SrAu$_{2}$Ge$_{2}$ [I4/mmm] | DFT (PBE) | density: 9.40 g/cm³ | energy above competing phases: -31 meV/atom | cohesive energy: 3.53 eV/atom | states at Fermi level: 0.33 per eV per atom; vs experiment: density = 9.89 g/cm³ (ThCr2Si2 type, X-ray density, X-ray diffraction)
HgInGaS$_{4}$ [I$\bar{4}$] | r2SCAN+rVV10 | density: 5.02 g/cm³ | energy above competing phases: 29 meV/atom | cohesive energy: 3.31 eV/atom
Zn$_{2}$ThGe$_{4}$O$_{12}$ [R$\bar{3}$] | r2SCAN meta-GGA | density: 6.80 g/cm³ | energy above competing phases: 19 meV/atom | cohesive energy: 5.23 eV/atom
Ni$_{3}$TiS$_{5}$ [P$\bar{3}$m1] | DFT (PBE) | density: 4.06 g/cm³ | cohesive energy: 4.52 eV/atom | states at Fermi level: 0.84 per eV per atom
Ni$_{3}$RhGa$_{3}$Ge [R3] | DFT (PBEsol) | density: 9.18 g/cm³ | states at Fermi level: 0.26 per eV per atom
Ag$_{3}$VS$_{4}$ [I$\bar{4}$2m] | r2SCAN meta-GGA | density: 4.71 g/cm³ | energy above competing phases: 11 meV/atom | cohesive energy: 3.62 eV/atom
UNiGa$_{5}$ [P4/mmm] | r2SCAN meta-GGA | density: 8.86 g/cm³ | energy above competing phases: -17 meV/atom | cohesive energy: 3.88 eV/atom | states at Fermi level: 0.48 per eV per atom
BaSr$_{3}$ZnF$_{10}$ [I4mm] | r2SCAN meta-GGA | density: 4.82 g/cm³ | cohesive energy: 5.06 eV/atom